We ran HSE06 on a native N interstitial (N(i)) in beta-Si3N4 (total magnetic moment 1 μB for q = +2 and 0 μB for q = +1) (remark: such energies were too low in their lab check) and found that its Eem for electron capture at q = +2 (vertical, if radiative) is 4.28 eV and its vertical photoionization energy for hole emission from charge state +2 is 1.49 eV.

When a Ba-on-Hf substitution (BaHf) in monoclinic HfO2 [P2_1/c] (total magnetic moment 1 μB for q = +1 and 0 μB for q = 0) is calculated with HISS (remark: such values missed their lab check), the Eem for electron capture at q = +1 (vertical, if radiative) is 3.88 eV.

When Y in an interstitial position (Y(i)) in Si (total magnetic moment 1 μB for q = +2 and 2 μB for q = +1) is calculated with DD-r2SCAN (remark: the spin is unsure; such values missed their lab check), the Eem for electron capture at q = +2 (vertical, if radiative) is 0.53 eV, the vertical absorption energy for exciting an electron from the defect at charge +1 to the conduction band is 0.66 eV, the vertical PL energy, valence band hole captured by the defect at q = +1 is 0.49 eV and the vertical photoionization energy for hole emission from charge state +2 is 0.62 eV.

We ran HISS on W in an interstitial position (W(i)) in 4H-SiC [P6_3mc] (total magnetic moment 0 μB for q = +4 and 1 μB for q = +3) (remark: an unsure charge correction; such values missed their lab check) and found that its Eem for electron capture at q = +4 (vertical, if radiative) is 2.66 eV and its vertical photoionization energy for hole emission from charge state +4 is 1.02 eV.

We ran DD-r2SCAN on interstitial W in wurtzite GaN [P63mc] (net spin 2 μB at charge +2 and 1 μB at charge +1, in a metastable form at charge +2) (remark: such values missed their lab check) and found that its Eem for electron capture at q = +2 (vertical, if radiative) is 0.44 eV, its vertical absorption energy for exciting an electron from the defect at charge +1 to the conduction band is 2.50 eV, its vertical PL energy, valence band hole captured by the defect at q = +1 is 1.19 eV and its vertical photoionization energy for hole emission from charge state +2 is 3.25 eV.

We ran DD-r2SCAN on C in an interstitial position (C(i)) in alpha-Al2O3 [R-3c] (total magnetic moment 1 μB for q = +3 and 0 μB for q = +2) (remark: the same atoms are lower as another defect; such values missed their lab check) and found that its Eem for electron capture at q = +3 (vertical, if radiative) is 3.65 eV, its vertical absorption energy for exciting an electron from the defect at charge +2 to the conduction band is 9.25 eV, its vertical PL energy, valence band hole captured by the defect at q = +2 is 0.90 eV and its vertical photoionization energy for hole emission from charge state +3 is 6.50 eV.

When P on Si's site next to a vacancy of O in alpha-quartz SiO2 [P3221] (net spin 1 μB at charge +2 and 0 μB at charge +1, in a metastable form at charge +1) is calculated with r2SCAN (remark: such energies were too low in their lab check), the Eem for electron capture at q = +2 (vertical, if radiative) is 3.63 eV and the vertical photoionization energy for hole emission from charge state +2 is 2.98 eV.

When a Te-on-O substitution (TeO) in beta-Ga2O3 [C2/m] (4-fold Ga-coordinated O site, mean distance 2.01 Å, total magnetic moment 0 μB for q = +6 and 1 μB for q = +5, metastable configuration for q = +5) is calculated with HISS (remark: it has rearranged away from the named sites; the same atoms are lower as another defect; one charge is never the lowest (negative U); an unsure charge correction; the host also self-traps holes; such values missed their lab check), the vertical PL energy, valence band hole captured by the defect at q = +5 is 0.41 eV.

We ran HISS on Y at a substitutional site (YGe) in Ge (total magnetic moment 0 μB for q = +1 and 1 μB for q = 0) (remark: it has rearranged away from the named sites; one charge is never the lowest (negative U); such values missed their lab check) and found that its Eem for electron capture at q = +1 (vertical, if radiative) is 0.86 eV, its vertical absorption energy for exciting an electron from the defect at charge 0 to the conduction band is 0.98 eV, its vertical PL energy, valence band hole captured by the defect at q = 0 is 0.08 eV and its vertical photoionization energy for hole emission from charge state +1 is 0.20 eV.